Compound, Symmetry, Method, Calculated band gap [eV]
Pb2ZrTiO6, P4mm, GW (G0W0 from PBE), 2.92